Simulation summary

Compound, Space group, Case, Functional, True stress in tension at 1% strain [GPa], True stress in tension at 2.5% strain [GPa], True stress in tension at 5% strain [GPa], True stress in tension at 7.5% strain [GPa], True stress in tension at 10% strain [GPa], True stress in tension at 11.2% strain [GPa]
Mo, "Im-3m, No. 229", "periodically ordered alloy containing 1 Rh_Mo per 16 Mo lattice sites, neutral Mo15Rh cell of symmetry Pm-3m, in tension along [100], other stresses relaxed", DFT-PBEsol, 3.46, 8.21, 15.0, 20.0, 23.0, 23.5